First-principles data

Ge (space group Fd$\bar{3}$m), fully relaxed (111)[1$\bar{1}$0] shear deformation | RPBE (remark: not checked against measurements) | engineering shear strain at peak shear stress 24.5 %
OZn (space group P6$_3$mc), WZ, (10$\bar{1}$0)[$\bar{1}$2$\bar{1}$0] shear loading, other σ$_{ij}$ = 0 | r2SCAN meta-GGA (remark: not checked against measurements) | engineering shear strain at peak shear stress 24.5 %
AlN (space group P6$_3$mc), WZ, (10$\bar{1}$1)[$\bar{1}$2$\bar{1}$0] shear loading, other σ$_{ij}$ = 0 | DFT (PBEsol) (remark: not checked against measurements) | engineering shear strain at peak shear stress 23.6 %
GaAs (space group F-43m), in shear on (111) along [11-2], other stresses relaxed | RPBE (remark: not checked against measurements) | engineering shear strain at peak shear stress 31.5 %
LiO$_3$Ta (space group R3c), LiNbO$_3$ prototype, fully relaxed shear in the (0001)[1$\bar{1}$00] slip system | RPBE (remark: not checked against measurements) | engineering shear strain at peak shear stress 10.5 %
MgO (space group Fm$\bar{3}$m), fully relaxed (001)[110] shear deformation | r2SCAN meta-GGA (remark: not checked against measurements) | engineering shear strain at peak shear stress 24.5 %
GaN (space group P6$_3$mc), WZ, (11$\bar{2}$2)[$\bar{1}$$\bar{1}$23] shear loading, other σ$_{ij}$ = 0 | r2SCAN meta-GGA (remark: not checked against measurements) | engineering shear strain at peak shear stress 28 %
CoSi$_2$ (space group Fm$\bar{3}$m), fluorite, sheared on the (111) plane in the [$\bar{1}$$\bar{1}$2] direction, all other stresses relaxed to zero | DFT (PBEsol) (remark: not checked against measurements; in r2SCAN an instability sets in before the peak) | engineering shear strain at peak shear stress 35 %
O$_3$SrTi (space group Pm$\bar{3}$m), cubic perovskite lattice, sheared along [110] on the (001) plane, other strains unconstrained | r2SCAN meta-GGA (remark: not checked against measurements; in r2SCAN the structure is unstable, or nearly so, even before it's strained; earlier instabilities weren't tested) | engineering shear strain at peak shear stress 35 %
W (space group Im$\bar{3}$m), fully relaxed (123)[$\bar{1}$$\bar{1}$1] shear deformation | r2SCAN meta-GGA (remark: not checked against measurements) | engineering shear strain at peak shear stress 17.5 %
AlRu (space group Pm$\bar{3}$m), fully relaxed (110)[1$\bar{1}$1] shear deformation | r2SCAN meta-GGA (remark: not checked against measurements; in r2SCAN an instability sets in before the peak) | engineering shear strain at peak shear stress 24.5 %
Rh (space group Fm-3m), in shear on (001) along [100], other stresses relaxed | r2SCAN meta-GGA (remark: not checked against measurements) | engineering shear strain at peak shear stress 14 %